{"compound": "In dangling bond (backed by two As and two O) near the Al2O3/In-terminated InAs(001) interface", "system": "1.0 Å into the InAs from interface 1, the upper cation-terminated (001) face of InAs against Al2O3, total charge 0, reaction: In-H → bare In + H in a nearby bond", "method": "RPBE", "remark": "one path at one site in one model; the bonds that change differ from those named; not checked against measurements", "reaction energy [eV]": -0.05}
{"compound": "a Si dangling bond (backed by three Si) near the interface of HfSiO4 on Si(001)", "system": "0.6 Å into the Si from interface 1, the upper (001) face of Si against HfSiO4, total charge 0, reaction: Si• + H2S → Si-SH + H", "method": "RPBE", "remark": "one path at one site in one model; the released atom ends up bonded, not free; an end point may not be fully relaxed; the path dips below its start; not checked against measurements", "reaction energy [eV]": 0.12}
{"compound": "As DB [one Al, one Ga, one In back-bonded] near the Al2O3/As-terminated In0.5Ga0.5As(001) interface", "system": "1.1 Å into the In0.5Ga0.5As from interface 1, the upper As-terminated (001) face of In0.5Ga0.5As against Al2O3, total charge 0, reaction: among the atoms of As-H + HF, a step that breaks As-H, Al-O and F-H and forms As-As, O-Al, O-Al, Al-O, Al-O and H-H", "method": "r2SCAN", "remark": "one path at one site in one model; an end point may not be fully relaxed; may include a change elsewhere in the stack; not checked against measurements", "reaction energy [eV]": -1.50}
{"compound": "near-interface Ge dangling bond backed by three Ge, HfO2 on Ge(001)", "system": "0.7 Å into the Ge from interface 2, the lower (001) face of Ge against HfO2, total charge 0, reaction: among the atoms of Ge• + HCl, a step that breaks Ge-Ge, Hf-O and O-H and forms Ge-H and Hf-Cl", "method": "HISS", "remark": "one path at one site in one model; an end point may not be fully relaxed; the path dips below its end; the products have a lower arrangement; not checked against measurements", "reaction energy [eV]": 2.09}
{"compound": "oxygen vacancy near the a-Al2O3/a-SiO2 interface", "system": "6.1 Å into the amorphous SiO2 from interface 1, total charge 0, reaction: among the atoms of Si-Si + a free H atom, a step that forms Si-H", "method": "RPBE", "remark": "one path at one site in one model; may include a change elsewhere in the stack; the start is hardly a minimum; not checked against measurements", "reaction energy [eV]": -3.12}
{"compound": "•N=Si2 center near the Si3N4 interface with polar Al0.25Ga0.75N surfaces", "system": "2.7 Å into the amorphous Si3N4 from interface 1, the metal face, (0001), of Al0.25Ga0.75N against Si3N4, total charge +1, reaction: among the atoms of N-H + H on an anion, a step that breaks Al-H, N-H and N-H and forms H-H and N-H", "method": "HISS", "remark": "one path at one site in one model; not checked against measurements", "reaction energy [eV]": 0.09}
{"compound": "O vacancy close to the interface of polar 4H-SiC surfaces with nitrided SiO2", "system": "0.4 Å into the amorphous SiO2 from interface 1, the Si face, (0001), of 4H-SiC against nitrided SiO2, total charge 0, reaction: Si-Si + NH3 → Si-NH2 + H-Si", "method": "HSE06", "remark": "one path at one site in one model; an end point may not be fully relaxed; may include a change elsewhere in the stack; the path dips below its start; not checked against measurements", "reaction energy [eV]": -0.63}
{"compound": "a Ga dangling bond (backed by three N) near the interface of SiO2 on the polar faces of GaN", "system": "0.7 Å into the GaN from interface 1, the Ga face, (0001), of GaN against SiO2, total charge 0, reaction: among the atoms of Ga-Cl + H2O, a step that breaks Ga-O, Ga-O and Ga-Cl and forms Ga-Cl, Ga-O and Ga-O", "method": "HSE06", "remark": "one path at one site in one model; not checked against measurements", "reaction energy [eV]": -0.36}